Q: What does DFT (PBEsol) give for AsNbO4 in P-1, triclinic?
A: The electron effective mass is 1.52 m_e.

Q: What does DFT (PBE) give for GaAlN2 in Pm?
A: The electron effective mass is 0.29 m_e.

Q: What does DFT (PBEsol) give for LiNbO3-type magnesium metasilicate?
A: The electron effective mass is 0.39 m_e.

Task: estimate the DFT (PBEsol) result for lutetium pyrosilicate (Lu2Si2O7) in Fd-3m, cubic (+1% strain applied along the [110] axis) (remark: doubtful).
Answer: electron effective mass 1.17 m_e

Task: estimate the GLLB-SC result for BaCl6Cs2Pb in P4/mmm, tetragonal.
Answer: electron effective mass 0.44 m_e

Experimentally, unstrained CdS (wurtzite, P63mc) has an electron mass of 0.208 m_e.
Task: estimate the GLLB-SC result for zinc-blende cadmium sulfide in F-43m, cubic (-0.75% equibiaxial strain in (110)).
Answer: electron effective mass 0.17 m_e

Q: What does DFT (PBEsol) give for C2HfSi in R3m, rhombohedral (remark: doubtful)?
A: The electron effective mass is 0.45 m_e.

Task: estimate the r2SCAN+rVV10 result for Al2Ga2GeO8 in C2/m, monoclinic (uniaxial ε_[010] = +1%, ε⊥ = 0).
Answer: electron effective mass 0.34 m_e